Q: What does GGA-PBEsol give for Ti2Co3Al (space group P4/mmm) (-2.25% biaxial strain parallel to (001))?
A: The lattice strain perpendicular to the (001) planes is 2.947 %.

Task: estimate the GGA-PBEsol result for UPt2In (space group I4/mmm) (+3% biaxial strain parallel to (001)).
Answer: lattice strain perpendicular to the (001) planes -3.459 %

Task: estimate the GGA-PBEsol result for SnSi3O8 (space group C2) (+1.5% biaxial strain parallel to (001)).
Answer: lattice strain perpendicular to the (001) planes -0.043 %

Q: What does r2SCAN+D3(BJ) give for Pd5SnTe2 (space group I4/mmm) (-2% biaxial strain in the (001) plane)?
A: The lattice strain perpendicular to the (001) planes is 1.876 %.

Task: estimate the GGA-PBEsol result for Sc3CoPt2 (space group P4/mmm) (+0.75% biaxial strain in the (001) plane).
Answer: lattice strain perpendicular to the (001) planes -0.876 %

Task: estimate the HSE06 hybrid DFT result for AuBiTe (space group C2/c) (+2.4% biaxial strain parallel to (001)).
Answer: lattice strain perpendicular to the (001) planes -0.606 %

Task: estimate the r2SCAN meta-GGA result for Mg3Lu4Al (space group P4/mmm) (-1.2% biaxial strain parallel to (001)).
Answer: lattice strain perpendicular to the (001) planes 1.650 %

Task: estimate the HSE06 hybrid DFT result for scheelite scandium vanadate (-1% biaxial strain parallel to (001)).
Answer: lattice strain perpendicular to the (001) planes 1.003 %

Task: estimate the r2SCAN meta-GGA result for VPt3Zn2 (space group P4/mmm) (-0.8% biaxial strain parallel to (001)).
Answer: lattice strain perpendicular to the (001) planes 0.901 %

Task: estimate the HSE06 hybrid DFT result for AgAuZnSiS4 (space group I-4) (+2% biaxial strain parallel to (001)).
Answer: lattice strain perpendicular to the (001) planes -2.410 %

Q: What does r2SCAN meta-GGA give for Ti4RuFe3 (space group I4/mmm) (-1.5% biaxial strain in the (001) plane)?
A: The lattice strain perpendicular to the (001) planes is 0.790 %.

Task: estimate the HSE06 hybrid DFT result for AgZnNbO4 (space group I-4) (-0.75% biaxial strain parallel to (001)).
Answer: lattice strain perpendicular to the (001) planes 1.020 %

Q: What does GGA-PBEsol give for MnNi2As (space group P4/mmm) (-0.8% biaxial strain parallel to (001))?
A: The lattice strain perpendicular to the (001) planes is 0.758 %.

Task: estimate the r2SCAN meta-GGA result for Rb2Cu2TiS4 (space group P42/mcm) (+1% biaxial strain parallel to (001)).
Answer: lattice strain perpendicular to the (001) planes -0.760 %

Task: estimate the HSE06 hybrid DFT result for KAlTe2 (space group P42/m) (-1.5% biaxial strain parallel to (001)).
Answer: lattice strain perpendicular to the (001) planes 0.323 %

Task: estimate the GGA-PBEsol result for BeZnTe2 (space group P-4m2) (+0.75% biaxial strain parallel to (001)).
Answer: lattice strain perpendicular to the (001) planes -0.725 %